DFT results

Task: estimate the rev-vdW-DF2//r2SCAN+rVV10 result for the reaction O-SiH2(NHtBu)* + H2O → O-SiH2(OH)* + tBuNH2 (co-reactant's ligand exchange; following O-H* + SiH2(NHtBu)2 → O-SiH2(NHtBu)* + tBuNH2; the grafted Si is bonded to one O of the surface) on hydroxylated Al$_2$O$_3$(0001) of the α phase, with 15.3 bridging OH groups per nm² (cell area 1.37 nm²) (remark: not checked against measurements).
Answer: reactant adsorption energy (negative if bound) -0.61 eV, reaction energy with reactants and products at infinite separation -0.22 eV, ΔE from infinitely separated reactants to infinitely separated products for the best of the sites tested -0.38 eV, energy of the adsorbed products relative to the separated reactants, prior to desorption -0.86 eV and energy required to desorb the gaseous product 0.64 eV

Q: What does DFT-HSE06 give for a Ge vacancy near the interface of HfO2/SiO2 on Si0.75Ge0.25(001) strained to Si (1.7 Å into the Si0.75Ge0.25 from interface 4, the lower (001) face of Si0.75Ge0.25 against SiO2, at a site bonded to 4 Si) (remark: one site in one model; the defect moves or rebonds away from this site; includes a wider rearrangement of the stack; this method missed its lab check)?
A: The effective U for charge state 0 is 2.32 eV and the effective U for charge state -1 is -0.07 eV.